Computed values

[r²SCAN] KGeAs [P63mc], (0001) surface: specific surface energy = 0.47 J m-2
[r²SCAN] Al4C2SeS [P3m1], (11-20) slab: specific surface energy = 1.06 J m-2
[r²SCAN] Ce2ZrO6 [P-3m1], (01-13) slab: specific surface energy = 0.97 J m-2
[r²SCAN] Ca3PdN [Pm-3m], (110) surface: specific surface energy = 0.78 J m-2
[r²SCAN] LiMgAg3 [P21/m], (112) slab: specific surface energy = 0.89 J m-2
[r²SCAN] Ag3(CO3)2 [P-1], (111) slab: specific surface energy = 0.23 J m-2
[r²SCAN] La3Pd6Ga2 [Im-3m], (211) slab: specific surface energy = 1.25 J m-2
[r2SCAN+rVV10] KTlS [P21/m], (101) slab: specific surface energy = 0.35 J m-2
[r²SCAN] half-Heusler YNiBi, (210) slab, ISPIN = 1: specific surface energy = 1.28 J m-2
[r²SCAN] C15 CaPt2 [Fd-3m], (110) slab: specific surface energy = 1.46 J m-2
[r2SCAN+rVV10] Sr2AlSbO6 [Fm-3m], (311) slab: specific surface energy = 1.74 J m-2
[r²SCAN] antiperovskite Ni3InN, (100) slab, ISPIN = 1: specific surface energy = 1.29 J m-2
[r²SCAN] AuSbN2 [I-42d], (213) slab (remark: perhaps lowered by a distortion): specific surface energy = 0.24 J m-2
[r2SCAN+rVV10] rock-salt SnAs [Fm-3m], (100) surface: specific surface energy = 0.56 J m-2
[r²SCAN] Nb3GaSi [Cmmm], (110) slab: specific surface energy = 2.40 J m-2
[r²SCAN] PrNiGe2 [Cmcm], (111) slab, ISPIN = 1: specific surface energy = 1.21 J m-2
[r2SCAN+rVV10] Hg2In2S [R-3m], (0001) slab: specific surface energy = 0.63 J m-2
[r²SCAN] MnRh [Pm-3m], (110) slab: specific surface energy = 1.95 J m-2
[r²SCAN] olivine LiScGeO4, (121) slab: specific surface energy = 1.17 J m-2
[r²SCAN] Y5Fe2Te2 [Cmcm], (001) surface: specific surface energy = 0.55 J m-2
[r2SCAN+rVV10] carbon monoxide [Pnma], (120) slab: specific surface energy = 0.06 J m-2
[r²SCAN] Fe7Al3 [C2/m], (010) surface: specific surface energy = 2.18 J m-2
[r²SCAN] Zn2GeAs4 [Pnma], (001) slab: specific surface energy = 0.39 J m-2
[r²SCAN] RhGa15Ge4Sb8Te4 [Cm], (51-1) slab: specific surface energy = 0.59 J m-2